DFT results

PBE+D3(BJ) predicts that RbBiS2 in R-3m, no. 166 has a m_h* (harmonic average over directions) of 0.954 m_e.
PBEsol predicts that B-vanadia in C2/c, no. 15 has a m_h* (harmonic average over directions) of 1.849 m_e.
PBEsol gives HfZr2O6 in Immm, no. 71 (at 12 GPa) (remark: doubtful) a m_h* (harmonic average over directions) of 0.692 m_e.
vdW-DF gives MgMnTe2 in Pmn21, no. 31 (remark: not the ground state) a m_h* (harmonic average over directions) of 0.405 m_e and a largest atomic spin magnetic moment of 4.684 μB.
PBE+D3(BJ) gives LaLuAl2O6 in I-42m, no. 121 (+3.6% strain applied along the [001] axis) a m_h* (harmonic average over directions) of 0.933 m_e.
PBEsol predicts that ordered Sc0.8In0.2N in R-3m, no. 166 (+1.5% strain applied along the [11-20] axis) has a m_h* (harmonic average over directions) of 0.391 m_e, a strain energy E_s of 2.781 meV per atom and a uniaxial normal stress (compression negative) of 5.310 GPa.
PBE predicts that SnZn3O4 in Cm, no. 8 (remark: doubtful) has a m_h* (harmonic average over directions) of 1.558 m_e.
PBEsol predicts that ordered Mg0.2Zn0.8O in R3m, no. 160 (+2% (10-10) biaxial strain, out-of-plane dimension fixed) has a m_h* (harmonic average over directions) of 0.506 m_e, a strain energy E_s of 8.525 meV per atom and an average in-plane stress (tensile positive) of 5.849 GPa.